Simulation summary

Σ9 (221)[1-10] symmetric tilt grain boundary in face-centred cubic Ir with Th replacing Ir at the boundary, areal density of 1 Th per 0.45 nm² of interface, extension normal to the interface at 0 K, in-plane cell vectors frozen, 76-site bicrystal, minimum width 5.4 Å, interfaces 13 Å apart, strain relative to the Th-free bicrystal length, tensile stress positive by DFT (PBEsol) (remark: not fully relaxed; a rearranged structure's, as it has already given way in part) -> tensile stress at 18% strain 15.8 GPa, tensile stress at 21% strain 15.3 GPa
Σ7 (321)[-111] symmetric tilt grain boundary in fcc Al, loaded normal to the GB at 0 K, lateral dimensions fixed, 52-site bicrystal, minimum width 4.9 Å, GB spacing 14 Å, 450 eV cutoff, strain relative to the clean bicrystal length, tension positive by RPBE (remark: not fully relaxed) -> tensile stress at 27% strain 5.5 GPa